When IrC6N6H3 [P-31m] is calculated with DFT (PBEsol), the lowest zone-center optical phonon frequency (negative if imaginary) is 100.9 cm-1.
We ran DFT-LDA on C10H4F3NO2S [P21/c] (P = 8 GPa) (remark: doubtful) and found that its effective mass of electrons is 7.57 m_0.